[HSE06] Na3LiPd2C8 in Pm: theoretical min. direct gap = 2.81 eV, ρ = 3.03 g/cm3, decomposition energy (negative if stable) = 431 meV per atom
[HSEsol] MgSeO₄ in Imma: theoretical min. direct gap = 5.33 eV, ρ = 4.12 g/cm3, decomposition energy (negative if stable) = 68 meV per atom